Calculated properties

1T-VSe2 (P-3m1), -1% uniaxial strain along [0001] | MGGAC | magnetic moment per atom: 0.35 Bohr magnetons per atom
CoPt3O6 (Cmmm) | r2SCAN+rVV10 (remark: not the ground state) | magnetic moment per atom: 0.30 Bohr magnetons per atom
Ga4AsSb3 (Pmm2) | PET-OMat-S (machine-learned potential) | formation energy from the elements: -0.18 eV atom⁻¹
ZrMo3CN (Imm2) | r2SCAN | DOS near E_F (about ±0.2 eV): 0.474 states/eV per atom | Drude ħω_p (rms average over x, y and z): 4.001 eV | ρ_0λ averaged over transport directions: 12.58 10⁻¹⁶ Ω m²
ZrMoCN (P-6) | PBEsol | computed energy band gap: 0.00 eV
Mn₂BeO₃ (Imm2, no. 44) | r2SCAN+rVV10 (remark: not the ground state) | formation energy from the elements: -2.13 eV atom⁻¹
ZnCd3SSe2Te (Cm), +3% uniaxial strain along [010], other dimensions held | PBEsol | E_strain: 5.787 meV atom⁻¹ | uniaxial tensile stress (negative in compression): 2.245 GPa
In₄ZnCdO₈ (R3m, no. 160) | r2SCAN+rVV10 | mean atomic volume: 13.1 Å³ per atom